First-principles data

Calculations on a Ga atom (bonded to 4 O; 3.88 Å from the defect) at interstitial H (charge -1; as a hydroxyl; nearest metals Zn at 2.4 Å, Zn at 2.4 Å, Ga at 2.6 Å, In at 2.7 Å and Ga at 3.0 Å) in amorphous InGaZnO_x (In/Ga/Zn molar ratio 1/3/6) with LAK on r²SCAN geometries (remark: such values missed their lab check; a learned potential made the glass; metals trap two of the electrons, and in HSE06 such forms are almost never as stable as charge +1; includes a lasting rearrangement of the glass) yield a C_Q(⁷¹Ga) of 13.1 MHz.
Calculations on a Ga atom (bonded to 4 O at 1.82 to 1.88 Å) in amorphous In-Ga-Zn oxide (In:Ga:Zn = 1:2:1) (defect-free, quenched sample 5) with HSE06 on r²SCAN geometries (remark: such values missed their lab check; a learned potential made the glass) yield a C_Q(⁷¹Ga) of 16.8 MHz.
Calculations on a Ga atom (bonded to 5 O; 2.42 Å from the defect) at interstitial H (charge +1; as a hydroxyl; nearest metals Ga at 2.4 Å, Ga at 2.4 Å, Ga at 2.6 Å, Ga at 2.7 Å and Ga at 3.4 Å) in amorphous-phase Ga2O3 with HSE06 on r²SCAN geometries (remark: such values missed their lab check; a learned potential made the glass) yield a C_Q(⁷¹Ga) of 15.8 MHz.
Calculations on a Ga atom (bonded to 4 O at 1.84 to 1.89 Å) in amorphous In-Ga mixed oxide with a molar In-to-Ga ratio of 1:1 (no defects, quench #6) with HSE06 on r²SCAN geometries (remark: such values missed their lab check; a learned potential made the glass) yield a C_Q(⁷¹Ga) of 18.0 MHz.
Calculations on a Ga atom (bonded to 4 O; 3.56 Å from the defect) at an O vacancy (charge 0; the missing O was bonded to 2 Ga and 1 Zn; nearest metals Ga at 1.4 Å, Zn at 1.9 Å, Ga at 2.0 Å, Ga at 3.3 Å and Ga at 3.4 Å) in amorphous Ga-Zn mixed oxide with a molar Ga-to-Zn ratio of 1:1 with LAK on r²SCAN geometries (remark: such values missed their lab check; a learned potential made the glass; the sign means little, as η is near 1) yield a C_Q(⁷¹Ga) of 14.4 MHz.
Calculations on a Ga atom (with a share of the trapped electrons; neighbours O at 1.91, 1.99 and 2.03 Å; H at 1.72 Å; nearest metal In at 2.75 Å; 1.72 Å from the defect) at an O vacancy holding one H (charge -1; as H on metal; the missing O was bonded to 1 In and 2 Ga; nearest metals In at 1.9 Å, Ga at 2.0 Å, Ga at 2.8 Å, Ga at 3.5 Å and Ga at 3.6 Å) in amorphous In-Ga mixed oxide with a molar In-to-Ga ratio of 1:5 with r²SCAN (remark: such values missed their lab check; a learned potential made the glass; it may ionize in a larger cell; metals trap two of the electrons, and in HSE06 such forms are almost never as stable as charge +1) yield a C_Q(⁷¹Ga) of 15.0 MHz and an EFG asymmetry parameter η of 0.64.
Calculations on a Ga atom (neighbours O at 1.85, 1.85, 1.85 and 1.87 Å; nearest metal Zn at 3.10 Å; 3.13 Å from the defect) at interstitial H (charge +1; as a hydroxyl; nearest metals Ga at 2.4 Å, Zn at 2.6 Å, In at 3.0 Å, Ga at 3.1 Å and Zn at 3.3 Å) in amorphous InGaZnO_x (In/Ga/Zn molar ratio 1/3/2) with LAK on r²SCAN geometries (remark: such values missed their lab check; a learned potential made the glass) yield a C_Q(⁷¹Ga) of 10.3 MHz and an EFG asymmetry parameter η of 0.45.
Calculations on a Ga atom (bonded to 4 O; 3.79 Å from the defect) at an O vacancy with one H 2.5 Å away (charge -1; as H on metal; the missing O was bonded to 2 In and 1 Ga; the metals nearest to the vacant site are In at 1.4 Å, Ga at 1.6 Å, In at 2.2 Å, In at 3.2 Å and In at 3.5 Å) in amorphous InGaZnO_x (In/Ga/Zn molar ratio 10/1/1) with r²SCAN (remark: such values missed their lab check; a learned potential made the glass; metals trap two of the electrons, and in HSE06 such forms are almost never as stable as charge +1) yield a C_Q(⁷¹Ga) of 20.0 MHz and an EFG asymmetry parameter η of 0.66.
With r²SCAN, we obtain for a Ga atom (bonded to 6 O; to 5 O without the defect; 2.91 Å from the defect) at interstitial H (charge -1; as a hydroxyl; nearest metals In at 2.5 Å, In at 2.5 Å, In at 2.5 Å, Ga at 2.9 Å and Ga at 3.1 Å) in amorphous In-Ga oxide (In:Ga = 1:2) (remark: such values missed their lab check; a learned potential made the glass; metals trap two of the electrons, and in HSE06 such forms are almost never as stable as charge +1; includes a lasting rearrangement of the glass; the sign means little, as η is near 1) a C_Q(⁷¹Ga) of -12.4 MHz and an EFG asymmetry parameter η of 0.90.
With LAK on r²SCAN geometries, we obtain for a Ga atom (bonded to 4 O; 3.74 Å from the defect) at an O vacancy (charge 0; the missing O was bonded to 2 Ga and 1 Zn; nearest metals Ga at 1.5 Å, Ga at 1.6 Å, Zn at 2.2 Å, Zn at 3.6 Å and Zn at 3.6 Å) in amorphous InGaZnO_x (In/Ga/Zn molar ratio 1/4/1) (remark: such values missed their lab check; a learned potential made the glass) a C_Q(⁷¹Ga) of 21.3 MHz.
Calculations on a Ga atom (bonded to 5 O at 1.86 to 2.13 Å) (the lower in coupling of 2 such) in amorphous Ga-Zn mixed oxide with a molar Ga-to-Zn ratio of 5:1 (no defects, quench #8) with HSE06 on r²SCAN geometries (remark: such values missed their lab check; a learned potential made the glass) yield a C_Q(⁷¹Ga) of -17.1 MHz.
Calculations on a Ga atom (bonded to 5 O; 3.83 Å from the defect) at an O vacancy holding one H (charge +1; as H on metal; the missing O was bonded to 2 In and 2 Ga; nearest metals In at 2.1 Å, Ga at 2.2 Å, Ga at 2.4 Å, In at 2.5 Å and Zn at 2.9 Å) in amorphous InGaZnO_x (In/Ga/Zn molar ratio 2/3/1) with HSE06 on r²SCAN geometries (remark: such values missed their lab check; a learned potential made the glass) yield a C_Q(⁷¹Ga) of 20.7 MHz.